| compound | method | shortest film–substrate distance [Å] | interfacial dipole shift [eV] |
|---|---|---|---|
| orthorhombic Ag2SeO4(001) covered by cubic VH2(111) | r2SCAN+rVV10 | 2.15 | -0.86 |